{"formula": "BiF3", "sg": "Pnma", "case": "holes", "xc": "HSE06+SOC", "Seebeck coefficient at 600 K and a carrier concentration of 1e+18 cm⁻³ [μV K⁻¹]": 793, "Seebeck coefficient at 600 K and a carrier concentration of 1e+19 cm⁻³ [μV K⁻¹]": 595, "Seebeck coefficient at 600 K and a carrier concentration of 1e+20 cm⁻³ [μV K⁻¹]": 397, "Seebeck coefficient at 600 K and a carrier concentration of 1e+21 cm⁻³ [μV K⁻¹]": 199}
{"formula": "AgYBaSe3", "sg": "Cmcm", "case": "free holes", "xc": "HSE06+SOC", "Seebeck coefficient at 600 K and a carrier concentration of 1e+18 cm⁻³ [μV K⁻¹]": 549, "Seebeck coefficient at 600 K and a carrier concentration of 1e+19 cm⁻³ [μV K⁻¹]": 355, "Seebeck coefficient at 600 K and a carrier concentration of 1e+20 cm⁻³ [μV K⁻¹]": 185, "Seebeck coefficient at 600 K and a carrier concentration of 1e+21 cm⁻³ [μV K⁻¹]": 64}
{"formula": "cobalt triantimonide", "sg": "Im-3", "case": "free holes", "xc": "HSE06+SOC", "Seebeck coefficient at 600 K and a carrier concentration of 1e+18 cm⁻³ [μV K⁻¹]": 332, "Seebeck coefficient at 600 K and a carrier concentration of 1e+19 cm⁻³ [μV K⁻¹]": 162, "Seebeck coefficient at 600 K and a carrier concentration of 1e+20 cm⁻³ [μV K⁻¹]": 112}
{"formula": "HgMgTe2", "sg": "Pmn21", "case": "free holes", "xc": "r2SCAN+SOC", "remark": "The undoped crystal's own electrons and holes change the coefficient by 10 μV/K or more up to 10¹⁸ per cm³ at 900 K, and the second set's often at heavier doping and lower temperature too. Those values hang on the gap, and on giving electrons and holes the same relaxation time. r2SCAN usually makes a gap too narrow. HSE06 gives these bands a gap of 1.14 eV", "Seebeck coefficient at 600 K and a carrier concentration of 1e+18 cm⁻³ [μV K⁻¹]": 577, "Seebeck coefficient at 600 K and a carrier concentration of 1e+19 cm⁻³ [μV K⁻¹]": 381, "Seebeck coefficient at 600 K and a carrier concentration of 1e+20 cm⁻³ [μV K⁻¹]": 197, "Seebeck coefficient at 600 K and a carrier concentration of 1e+21 cm⁻³ [μV K⁻¹]": 54}